Calculated properties

Pd1 Pt1 Zn6 [No. 123] | r2SCAN | solar absorptance of a flat surface 34 % | plasmonic quality factor −ε_1/ε_2 at 633 nm 0.23 | reflectance at 633 nm 61 % | daylight transmittance at a film thickness of 10 nm 23 %
Ca1 Cu2 Zn3 [No. 191] | r2SCAN | solar absorptance of a flat surface 22 % | plasmonic quality factor −ε_1/ε_2 at 800 nm 2.33 | reflectance at 800 nm 86 % | daylight transmittance at a film thickness of 10 nm 46 % | reflectance contrast between polarisations at 800 nm 12 points | intermediate principal plasma energy normalized to the largest 0.74
Al2 Ca1 Zn1 [No. 63] | r2SCAN | solar absorptance of a flat surface 38 % | plasmonic quality factor −ε_1/ε_2 at 532 nm 0.14 | reflectance at 532 nm 63 % | daylight transmittance at a film thickness of 10 nm 13 % | reflectance contrast between polarisations at 532 nm 3 points
Ga1 Mg2 [No. 141] | r2SCAN | solar absorptance of a flat surface 17 % | plasmonic quality factor −ε_1/ε_2 at 300 nm 3.18 | reflectance at 300 nm 84 % | daylight transmittance at a film thickness of 10 nm 13 %
Ga1 Ge1 Mg1 [No. 129] | r2SCAN | solar absorptance of a flat surface 31 % | plasmonic quality factor −ε_1/ε_2 at 555 nm 0.25 | reflectance at 555 nm 66 % | daylight transmittance at a film thickness of 10 nm 14 % | reflectance contrast between polarisations at 555 nm 8 points | intermediate principal plasma energy normalized to the largest 1
CaMgCd4 [P6/mmm] | r2SCAN | solar absorptance of a flat surface 24 % | plasmonic quality factor −ε_1/ε_2 at 300 nm 1.07 | reflectance at 300 nm 59 % | daylight transmittance at a film thickness of 10 nm 23 % | reflectance contrast between polarisations at 300 nm 24 points
Te2 Zr3 [No. 139] | r2SCAN+rVV10 | solar absorptance of a flat surface 59 % | plasmonic quality factor −ε_1/ε_2 at 633 nm 0.00 | reflectance at 633 nm 36 % | daylight transmittance at a film thickness of 10 nm 35 % | reflectance contrast between polarisations at 633 nm 0 points | average interband ε_2 from 800 to 2500 nm 12.2
As1 Li2 Rh1 [No. 216] | r2SCAN | solar absorptance of a flat surface 33 % | plasmonic quality factor −ε_1/ε_2 at 633 nm 0.30 | reflectance at 633 nm 46 % | daylight transmittance at a film thickness of 10 nm 41 % | reflectance contrast between polarisations at 633 nm 0 points | intermediate principal plasma energy normalized to the largest 1
Mg4Cd2In2Te [P-3m1] | r2SCAN | solar absorptance of a flat surface 21 % | plasmonic quality factor −ε_1/ε_2 at 800 nm 0.74 | reflectance at 800 nm 73 % | daylight transmittance at a film thickness of 10 nm 15 %
Cu3 Sr3 Zn1 [No. 160] | r2SCAN | solar absorptance of a flat surface 32 % | plasmonic quality factor −ε_1/ε_2 at 555 nm 1.22 | reflectance at 555 nm 62 % | daylight transmittance at a film thickness of 10 nm 52 % | reflectance contrast between polarisations at 555 nm 35 points | intermediate principal plasma energy normalized to the largest 1
Ba1 Bi3 [No. 221] | r2SCAN+rVV10 | solar absorptance of a flat surface 25 % | plasmonic quality factor −ε_1/ε_2 at 555 nm 1.14 | reflectance at 555 nm 72 % | daylight transmittance at a film thickness of 10 nm 28 % | reflectance contrast between polarisations at 555 nm 0 points | intermediate principal plasma energy normalized to the largest 1
As2 Ba1 Pd1 [No. 63] | r2SCAN | solar absorptance of a flat surface 46 % | plasmonic quality factor −ε_1/ε_2 at 633 nm 0.19 | reflectance at 633 nm 53 % | daylight transmittance at a film thickness of 10 nm 46 % | reflectance contrast between polarisations at 633 nm 26 points | average interband ε_2 from 800 to 2500 nm 24.3
Ni2 Si2 Sr1 [No. 139] | r2SCAN | solar absorptance of a flat surface 42 % | plasmonic quality factor −ε_1/ε_2 at 800 nm 1.01 | reflectance at 800 nm 69 % | daylight transmittance at a film thickness of 10 nm 44 % | reflectance contrast between polarisations at 800 nm 1 points
Pt1 Y2 Zn1 [No. 225] | r2SCAN | solar absorptance of a flat surface 40 % | plasmonic quality factor −ε_1/ε_2 at 633 nm 0.52 | reflectance at 633 nm 51 % | daylight transmittance at a film thickness of 10 nm 55 %
BaPdAl2 [Cmcm] | r2SCAN | solar absorptance of a flat surface 44 % | plasmonic quality factor −ε_1/ε_2 at 633 nm 0.28 | reflectance at 633 nm 48 % | daylight transmittance at a film thickness of 10 nm 45 % | reflectance contrast between polarisations at 633 nm 16 points
BaPd2P2 [P4/mmm] | r2SCAN | solar absorptance of a flat surface 54 % | plasmonic quality factor −ε_1/ε_2 at 633 nm 0.00 | reflectance at 633 nm 32 % | daylight transmittance at a film thickness of 10 nm 52 % | reflectance contrast between polarisations at 633 nm 11 points
Ag4 O4 V1 [No. 82] | r2SCAN+rVV10 | solar absorptance of a flat surface 76 % | plasmonic quality factor −ε_1/ε_2 at 633 nm 0.00 | reflectance at 633 nm 20 % | reflectance contrast between polarisations at 633 nm 9 points
In1 Na2 Sn1 [No. 187] | r2SCAN+rVV10 | solar absorptance of a flat surface 49 % | plasmonic quality factor −ε_1/ε_2 at 633 nm 0.00 | reflectance at 633 nm 42 % | daylight transmittance at a film thickness of 10 nm 23 % | reflectance contrast between polarisations at 633 nm 17 points
LiCaTl [Pnma] | r2SCAN | solar absorptance of a flat surface 33 % | plasmonic quality factor −ε_1/ε_2 at 350 nm 0.32 | reflectance at 350 nm 37 % | daylight transmittance at a film thickness of 10 nm 36 % | reflectance contrast between polarisations at 350 nm 13 points
Ba3Ge5 [Cmcm] | r2SCAN | solar absorptance of a flat surface 59 % | plasmonic quality factor −ε_1/ε_2 at 555 nm 0.00 | reflectance at 555 nm 41 % | daylight transmittance at a film thickness of 10 nm 34 % | reflectance contrast between polarisations at 555 nm 7 points | intermediate principal plasma energy normalized to the largest 0.91
Ba2Pt3 [Cmce] | r2SCAN+rVV10 | solar absorptance of a flat surface 54 % | plasmonic quality factor −ε_1/ε_2 at 1064 nm 0.00 | reflectance at 1064 nm 46 % | daylight transmittance at a film thickness of 10 nm 31 % | reflectance contrast between polarisations at 1064 nm 22 points | intermediate principal plasma energy normalized to the largest 0.83
Hf1 Pt2 [No. 139] | r2SCAN | solar absorptance of a flat surface 51 % | plasmonic quality factor −ε_1/ε_2 at 450 nm 0.00 | reflectance at 450 nm 40 % | reflectance contrast between polarisations at 450 nm 4 points
Au1 Pt1 Sc2 [No. 225] | r2SCAN | solar absorptance of a flat surface 37 % | plasmonic quality factor −ε_1/ε_2 at 633 nm 0.89 | reflectance at 633 nm 57 % | daylight transmittance at a film thickness of 10 nm 64 % | reflectance contrast between polarisations at 633 nm 0 points | intermediate principal plasma energy normalized to the largest 1
YCoC [P42/mmc] | r2SCAN+rVV10 | solar absorptance of a flat surface 53 % | plasmonic quality factor −ε_1/ε_2 at 633 nm 0.00 | reflectance at 633 nm 50 % | daylight transmittance at a film thickness of 10 nm 29 % | reflectance contrast between polarisations at 633 nm 12 points | average interband ε_2 from 800 to 2500 nm 18.2